Simulation summary

When Ba6PdSe5 (C2/m) (at 300 K) is calculated with r2SCAN+rVV10, the phonon thermal conductivity is 4.6 W/(m K), the phonon thermal conductivity of the isotopically pure crystal is 4.7 W/(m K), the phonon thermal conductivity κph in grains of size 100 nm is 3.1 W/(m K), the lattice thermal diffusivity (D_lat) is 4.0 mm²/s, the volumetric heat capacity at constant volume is 1.14 MJ/(m³ K) and the Cv-weighted anharmonic phonon linewidth as % of frequency is 0.96.